DFT-PBEsol gives cubic Fe2SnZr [Fm-3m] a calculated band gap of 0.00 eV. HISS+SOC gives orthorhombic GePdZr [Pnma] a calculated band gap of 0.00 eV. PBEsol+DMFT predicts that orthorhombic Mn7Ni [Pmmm] (+1.5% biaxial strain in the (001) plane) has a largest lasting moment of a d shell in the paramagnet of 0.926 μB, a largest instantaneous moment of a d shell of 2.259 μB and a mass enhancement of the quasiparticles of 2.024. hybrid DFT (HSE06) gives monoclinic Ba3Cu6Ge2Si [C2/m] (+2.25% biaxial strain in the (001) plane, other dimensions held) a calculated band gap of 0.00 eV.